Computed values

HfTi5N4 (C2/m, no. 12)
functional: r2SCAN+DMFT at 600 K with no U on the anions
weight of the conductivity under 0.5 eV by DMFT, as a share of the bands': 97 %
daylight transmittance of a metal's 10 nm film by DMFT: 28 %
solar absorptance of a flat surface by DMFT: 42.4 %
absorption coefficient at 5000 nm by DMFT: 30.1 per μm
reflectance at 5000 nm by DMFT: 87 %
paramagnet's gap in DMFT's optics: 0.0 eV

CuZnGaTe3 (Cm, no. 8), temperature: 300
functional: Boltzmann equation in PET-MAD, on a structure that the potential relaxed and DFT didn't
mean lattice thermal conductivity at 300 K by the Boltzmann equation in a learned potential: 11.41 W/(m K)
lattice thermal conductivity in its best direction at 300 K by the Boltzmann equation in a learned potential: 11.85 W/(m K)
lattice thermal conductivity in its worst direction at 300 K by the Boltzmann equation in a learned potential: 10.83 W/(m K)
ratio of the best direction's lattice thermal conductivity to the worst's at 300 K by the Boltzmann equation in a learned potential: 1.09
mean lattice thermal conductivity with one isotope of each element at 300 K by the Boltzmann equation in a learned potential: 11.70 W/(m K)
mean width of the phonons, as a share of their frequency, at 300 K by the Boltzmann equation in a learned potential: 1.12 %